{"compound": "interstitial O atom close to the interface of amorphous HfO2 with single-layer WS2", "system": "0.3 Å into the monolayer WS2 from interface 1, bonded to 3 Hf at charge +1, bonded to 3 Hf at charge -2", "method": "TASK", "remark": "one site in one model; shallow levels aren't counted; includes a wider rearrangement of the stack; the defect moves or rebonds away from this site; its depth differs with its charge", "charge state of lowest formation energy for EF at the WS2 monolayer VBM [e]": 0.00, "equilibrium charge state (EF at the 1L-WS2 CBM) [e]": -2}